DFT results

GGA-PBEsol gives trigonal Ti2Si3C5 (P3m1) (at 10 GPa) a change in cell volume of -4.536 %.

DFT-LDA predicts that Hg6ZnS7 (I-4m2) (at 2 GPa) has a change in cell volume of -2.669 %.